First-principles data

r²SCAN run on PbVO5SeF [Pbca] finished: electrons per atom (filled shells, Se 4p) = 2.1, band centre from the valence band top (filled shells, Se 4p) = -4.58 eV, electrons per atom (filled shells, O 2p) = 4.8, band centre from the valence band top (filled shells, O 2p) = -2.45 eV, electrons per atom (filled shells, F 2p) = 5.6, band centre from the valence band top (filled shells, F 2p) = -3.26 eV
r²SCAN+rVV10 run on PaCaCl6 [C2/m] finished: magnetisation = 0.049 T
r²SCAN run on MoRu2Si [P4/mmm] finished: volume = 13.4 Å³/atom
r²SCAN run on YBaF5 [P21/m] finished: electrons per atom (filled shells, Ba 5p) = 5.9, band centre from the valence band top (filled shells, Ba 5p) = -8.35 eV, electrons per atom (filled shells, Y 4d) = 1.0, band centre from the valence band top (filled shells, Y 4d) = -2.11 eV, electrons per atom (filled shells, F 2p) = 5.7, band centre from the valence band top (filled shells, F 2p) = -1.34 eV